DFT results

Calculations on an aluminum dopant on a silicon site paired with a fluorine dopant on an oxygen site in α-quartz silica (space group P3221) (charge -1, spin 1/2, about C1 symmetry, nucleus: O with 2 Si at 1.60 to 1.63 Å, 1.63 Å from the atom with the most spin) with PBEsol on HSE06 geometries (remark: this charge is never the stable one) yield a ¹⁷O Fermi contact term of -44.7 MHz, an anisotropic ¹⁷O hyperfine coupling constant b (A∥ = a + 2b) of -4.93 MHz, a ¹⁷O quadrupole coupling constant of -5.20 MHz and a Voronoi atomic spin population ρ of 0.035 electrons. Calculations on interstitial cobalt in monoclinic hafnium oxide (space group P21/c) (charge 0, spin 1/2, about C1 symmetry, nucleus: O with 1 Co at 2.16 Å and 4 Hf at 2.18 to 2.29 Å, 2.16 Å from the atom with the most spin) with r2SCAN on HSE06 geometries (remark: in a test radical the isotropic part was over 25% off the all-electron value) yield a ¹⁷O Fermi contact term of -39.8 MHz and an anisotropic ¹⁷O hyperfine coupling constant b (A∥ = a + 2b) of -7.83 MHz.